Computed values

[r²SCAN on HSE06 geometries] monoclinic InGaZnO4 (indium gallium zinc oxide) (space group P2/m, No. 10), complex of Li replacing Zn and N replacing O, Ga and Zn ordered in rows, charge +1, spin 1/2, on the O site with 2 Ga and 2 Zn at a mean 2.03 Å, about C1 symmetry, nucleus: Ga with 4 O at 1.87 to 2.06 Å and 1 N at 2.10 Å, 2.1 Å from the atom with the most spin (remark: this charge is never the stable one; the isotropic part lacks core polarization; in a test radical the isotropic part was over 25% off the all-electron value): gallium-69 contact hyperfine constant = -12.3 MHz, Ga-69 dipolar hyperfine constant A_dip (A∥ = A_iso + 2A_dip) = 7.42 MHz
[DD-PBE0 on HSE06 geometries] wurtzite GaN (space group P63mc), N on Ga's site, charge +3, spin 1/2, about Cs symmetry, nucleus: Ga with 4 N at 1.93 to 1.95 Å, 1.95 Å from the atom with the most spin (remark: the isotropic part lacks core polarization): gallium-69 contact hyperfine constant = -92.3 MHz, Ga-69 dipolar hyperfine constant A_dip (A∥ = A_iso + 2A_dip) = 3.51 MHz